Computed values

## gaseous Ir(CH3CH2O)F5
ωB97M-V//ωB97X-D3(BJ) results
remark: the doublet is spin-contaminated, so the true gap may be twice this; strong spin-orbit coupling is left out
energy of the doublet relative to the quartet: 32.2 kJ/mol